an O vacancy with added F near the interface of Al2O3 on GaN(0001) (0.8 Å into the amorphous Al2O3 from interface 1, the Ga face, (0001), of GaN against Al2O3) was studied in r2SCAN meta-GGA (remark: one site in one model; shallow levels aren't counted), where its stable charge state across the GaN band gap equals 1 e.